Calculated properties

[r2SCAN meta-GGA] hexagonal Ta3V2N5 [No. 187], carbon-on-nitrogen substitution (site 1 of 3), substitution level 1/20: unit cell dimension a = 2.878 Å, unit-cell edge length c = 13.91 Å, avg. dopant–NN distance (6 neighbors) = 2.152 Å, volumetric strain based on volume per atom = 0.302 %